Compound	Symmetry	Case	Theory	Result
ordered In0.8Ga0.2Sb	R-3m, No. 166	at p = 1 GPa	EV93	mean density of states in a window of roughly ±0.2 eV centred on E_F 0.581 states/eV per atom
HfSiO4	F-43m, No. 216	+2.4% strain applied along the [110] axis	AM05	ΔE vs. the undeformed cell 2.642 meV/atom; σ (uniaxial, tension positive) 1.544 GPa
cubic BaFeO3	Pm-3m	+2.4% uniaxial strain along [111], other dimensions held	PET-OMat-S (machine-learned potential)	ΔE vs. the undeformed cell 5.161 meV/atom; σ (uniaxial, tension positive) 5.070 GPa
ScB4Sb5	I-4, No. 82	-	HSE06	calculated minimum direct band gap 1.800 eV; m_h* (harmonic average over directions) 0.397 m₀